First-principles data

BaCuSi2P3 in P2_1/m, substitutional La impurity at the Ba site (LaBa), 1 out of 6 by PET-OMat-S+D3(BJ) (machine-learned potential) -> substitution energy E_sub 0.19 eV